- [WO2(C7H4O3)(OH)2]²⁻ in aqueous solution, distorted octahedral, singlet, ligand bound by 1 carboxyl O and 1 phenolic O; ligand, in any protonation state: salicylate: B3LYP-D4/C-PCM with no outer waters highest harmonic wavenumber 3808 cm-1